Simulation summary

Crystal  Space group  System  Functional  Remark  Result
the reaction Ta(CH3C(CH2)(CH3)N)* → Ta* + CH3C(CH2)(CH3)N* on N-terminated ε-TaN(10-11)  -  -  harmonic transition-state theory on RPBE//rev-vdW-DF2  -  log10 of the forward rate constant in s⁻¹ (200 °C) -1.5; log10 of the forward rate constant in s⁻¹ (300 °C) 1.0; log10 of the forward rate constant in s⁻¹ (400 °C) 2.8; log10 of the backward rate constant in s⁻¹ (300 °C, per site at unit coverages) 7.8
structural model 3 of SiO2 on (001)-oriented Si  -  Si atom (bonded to 1 O at 1.64 Å and 3 Si at 2.33 to 2.35 Å; 2.9 Å from the defect's centre; 2.4 Å into the Si from the interface) at a regular Si-Si bond with added F (charge 0; spin moment 1 μB; 0.5 Å into the Si from the interface) in a stack  r2SCAN ΔSCF on HSE06 geometries  atoms' shifts narrowly missed their lab check; one small model of the interface; the mean of any spin-split line; the passivant doesn't stay bonded at the defect; the named bond stays whole, and another breaks; the frozen core made Si's shifts 12% too large in test molecules  core-level Si 2p binding-energy shift (relative to the same atom without the defect) 0.05 eV
single Al adatom on freestanding 1H-MoS2 monolayer with a vertical O_S + O_S substitutional pair  -  -  r2SCAN+rVV10  this method missed its lab check  binding energy (at its deepest site, against the free atom, positive if bound) 2.32 eV; energy relative to the free atom (at the transition state for passing through) 1.29 eV; energy relative to bulk Al (at its deepest site) 1.41 eV; energy relative to bulk Al (at the transition state for passing through) 5.02 eV; energy relative to an adatom on the pristine sheet (at its deepest site) -0.75 eV; energy relative to an adatom on the pristine sheet (at the transition state for passing through) 2.86 eV
reaction Ru(C2H5)Cp(CO)2* → Ru(C2H4)Cp(CO)2* + H* on Ru(0001) precovered with 7.5 H per nm²  -  in-plane cell area 1.59 nm²  harmonic transition-state theory on RPBE//rev-vdW-DF2  may be too fast, as any rise to the separated fragments isn't counted  log10 of the forward rate constant in s⁻¹ (200 °C) 4.3; log10 of the forward rate constant in s⁻¹ (300 °C) 5.8; log10 of the forward rate constant in s⁻¹ (400 °C) 6.9; log10 of the reaction probability per collision from the gas (300 °C, if the layer doesn't block it) -13.6
Mo(110), with half a layer of O in threefold hollows (2×1)  -  C atom (bonded to H and 2 C; C-C 1.37 to 1.44 Å; one of 2 alike) of intact adsorbed MgCp2, coverage 0.89 per nm²  PBEsol ΔSCF on r2SCAN+rVV10 geometries  not checked against measurements; partly dissociated, with a bond stretched by over 18%  core-level C 1s binding-energy shift (relative to C bonded to H, 2 C and Mg in gaseous MgCp2, after adding the adsorbate-free surface's work function) -0.87 eV
Si  -  vacancy-mediated C diffusion on the Si sublattice, path: the lowest for long-range travel, charge 0  DD-r2SCAN  a change of spin could lower the barrier; a rival form or path lies close; the same calculation in r2SCAN missed its lab check  migration volume (positive if pressure raises the barrier) 3.0 Å³; slope of the migration barrier with tensile biaxial strain in the (001) plane (minimum over orientations) -139 meV/%; slope of the migration barrier with tensile biaxial strain in the (001) plane (maximum over orientations) 51 meV/%; slope of the migration barrier with tensile strain under uniaxial stress along [110] (minimum over orientations) -156 meV/%; slope of the migration barrier with tensile strain under uniaxial stress along [110] (maximum over orientations) 45 meV/%
an isolated pair of neutral He and O atoms  -  lowest electronic state found, relative to the separate atoms  scalar-relativistic MP2  not checked against measurements  interaction energy (0.6 Å apart) 17.23 eV; interaction energy (0.7 Å apart) 8.755 eV; interaction energy (0.8 Å apart) 5.065 eV; interaction energy (0.9 Å apart) 3.538 eV; interaction energy (1 Å apart) 2.958 eV; interaction energy (1.1 Å apart) 2.771 eV
InGaZnO4  No. 10  Li substitutional on Zn neighboring an O monovacancy (Li_Zn–V_O), ordered cation arrangement, at the O site with 3 In and 1 Zn nearest neighbours, mean distance 2.12 Å, net magnetization 0 μB in charge state +1 and 1 μB in charge state 0, metastable structure in charge state +1  DD-r2SCAN  one charge is never the lowest (negative U); such values missed their lab check  relaxation energy (charge +1, from the geometry of charge 0) 1.10 eV; Huang Rhys factor (charge +1, from the geometry of charge 0) 46; effective phonon energy (charge +1, along the +1/0 configuration coordinate) 20 meV; effective phonon energy (charge 0, along the +1/0 configuration coordinate) 20 meV; emission width at 0 K (hole capture at charge 0) 0.44 eV
an isolated pair of neutral Ni and Zr atoms  -  lowest electronic state found  scalar-relativistic r2SCAN  -  highest occupied orbital energy (1.2 Å apart) -3.97 eV; highest occupied orbital energy (1.3 Å apart) -3.26 eV; highest occupied orbital energy (1.4 Å apart) -3.17 eV; highest occupied orbital energy (1.5 Å apart) -3.52 eV; highest occupied orbital energy (1.6 Å apart) -3.54 eV; highest occupied orbital energy (1.8 Å apart) -3.58 eV
wet-etch step in which aqueous HCl breaks the In-N bond of [In(OH)3-NH2]⁻ (model cluster for InN at high pH)  -  extra explicit H2O: 3, etchant: 1 mol/L, preassociated, pathway: metal binds incoming ligand first  ωB97M-V/C-PCM//B3LYP-D4  this method missed its lab check; the metal has fewer neighbors than in many solids, so may react far more easily than its film; the metal may hold too few waters; ωB97M-V's barriers on metals are below measured ones  Gibbs energy barrier at 25 °C (largest rise from the reactants or any minimum reached first) 38.0 kJ/mol; log10 of the Eyring rate per bond in s⁻¹ (25 °C, 1 mol/L of preassociated etchant) 6.1
the gas-phase abstraction RhH(CO)4 + CH3 → Rh(CO)4 + CH4  -  -  transition-state theory with Eckart tunneling on PBE0-D3(BJ)//ωB97X-D3(BJ)  not checked against measurements; overstated, as the saddle lies below the reactants  log10 of the rate constant in cm³ molecule⁻¹ s⁻¹ (100 °C, high-pressure limit) -11.7; log10 of the rate constant in cm³ molecule⁻¹ s⁻¹ (200 °C, high-pressure limit) -11.8; log10 of the rate constant in cm³ molecule⁻¹ s⁻¹ (300 °C, high-pressure limit) -11.9; log10 of the rate constant in cm³ molecule⁻¹ s⁻¹ (400 °C, high-pressure limit) -11.9
isolated HfO2(100) slab of 8 cation layers cleaved from the bulk polar orthorhombic Pmn21 phase  -  3.4 x 5.1 x 3.8 Å reference cell for hkl, uncovered surfaces  r2SCAN on r2SCAN+rVV10 geometries  not checked against measurements  surface energy (mean of both faces) 1.95 J/m2; energy relative to the bulk monoclinic (P21/c) phase 716.1 meV per cation; energy of the crystal that it was cut from relative to the bulk monoclinic (P21/c) phase 125.0 meV per cation; magnitude of the difference between its faces' vacuum levels 0.01 eV
gaseous AsClBr  -  name: bromochloroarsenic  ωB97X-D3(BJ)  -  Hirshfeld charge on the As atom 0.23 e; Hirshfeld charge on the Cl atom -0.13 e; Hirshfeld charge on the Br atom -0.10 e; Hirshfeld spin population on the As atom 0.79; Hirshfeld spin population on the Cl atom 0.10; Hirshfeld spin population on the Br atom 0.11
a-InGaZnO (In:Ga:Zn = 4:1:1)  -  O atom (bonded to 3 In; to 3 In and 1 Ga without the defect; 2.87 Å from the defect) at an O vacancy holding one H (charge -1; as H on metal; the missing O was bonded to 1 In and 2 Ga; nearest metals Zn at 1.7 Å, In at 1.8 Å, In at 2.3 Å, In at 2.4 Å and Ga at 3.5 Å)  HSE06 on r2SCAN geometries  such values missed their lab check; a learned potential made the glass; metals trap two of the electrons, and in HSE06 such forms are almost never as stable as charge +1; the sign means little, as η is near 1  quadrupole coupling C_Q of ¹⁷O 3.35 MHz
amorphous SiO2 surface with an OH density of 4.1 nm⁻²  -  reaction O-[C3H9Si]* + Mo(NMe2)4 → O-Mo(NMe2)3* + [C3H9Si]NMe2 (Mo(NMe2)4 = tetrakis(dimethylamido)molybdenum) at a full inhibitor layer of (dimethylamino)trimethylsilane (bound by SiMe3(NMe2) + H* → SiC3H9* + C2H7N; 2.8 per nm²), cell footprint 1.45 nm², gas pressure set to 10 Pa  transition-state theory on optB88-vdW//r2SCAN+rVV10  not checked against measurements; its electronic state is in doubt; one patch of a glass that a learned potential made; the slab has a lower form; with estimated vibrations  log10 of the net rate per site in s⁻¹, ignoring competing reactions (150 °C) -30.2; log10 of the net rate per site in s⁻¹, ignoring competing reactions (250 °C) -25.4; log10 of the net rate per site in s⁻¹, ignoring competing reactions (350 °C) -22.0
polar orthorhombic (Pca21) HfO2 with Y on 3.12% of the cation sites and Ta on 3.12% of the cation sites  -  stress-free, one quasi-random Hf30YTaO64 cell, uniform polarization reversal with the polar and spacer layers swapping roles  r2SCAN+rVV10  this method missed its lab check; another path to the same state is lower; real films switch at far lower fields  intrinsic coercive field from the path's steepest slope (forward) 15.9 MV/cm; intrinsic coercive field from the path's steepest slope (backward) 16.3 MV/cm